## MnHfF6 (Fm-3m), neutral antisite Mn on the Hf sublattice, 32-atom cell
HISS results
remark: doubtful
theoretical largest energy gap near the Fermi level: 2.542 eV